At the G0W0 with the Bethe-Salpeter equation (from r²SCAN) level, A-lanthanum sesquioxide shows a lowest direct excitonic transition energy from G₀W₀ and the Bethe–Salpeter equation of 5.42 eV.